DFT results

- Zn2Au3 (space group Fdd2): DFT-r2SCAN energy of formation -0.20 eV per atom
- NpCd2CuO6 (space group C2/m): r2SCAN+U sizes of spin moments (with spin-orbit coupling, Cu) 0.67 μB, sizes of spin moments (with spin-orbit coupling, Np) 0.94 μB
- K2GeSe4 (space group P21/c): r2SCAN+rVV10 shifted to the HSE06 gap refractive index at long wavelengths 2.26, electronic permittivity 5.13, refractive index at 589 nm 2.45, birefringence at long wavelengths 0.185, birefringence at 589 nm 0.207, Abbe number 6.9
- Sn2Zn3Ni2 (space group P63/mmc): DFT-r2SCAN electrons per atom (filled shells, Sn 5p) 3.1, band centre from the Fermi level (filled shells, Sn 5p) -3.54 eV
- Ru2AsP3 (space group Pm): r2SCAN shifted to the HSE06 gap refractive index at long wavelengths 3.98, electronic permittivity 15.9, refractive index at 589 nm 4.95, birefringence at long wavelengths 0.410, birefringence at 589 nm 0.745, onset of direct absorption at 1 per μm 1.65 eV
- Co4ScB (space group P6/mmm): DFT-r2SCAN mean Bader basin volume (Sc) 10.6 Å³, mean Bader basin volume (Co) 12.7 Å³, mean Bader basin volume (B) 8.2 Å³
- CaNi2Al9 (space group P6/mmm): DFT-r2SCAN permittivity at 633 nm (ε1) 2.5, permittivity at 633 nm (ε2) 42
- PaGeV2O8 (space group Cmm2): r2SCAN+U energy of formation -2.68 eV per atom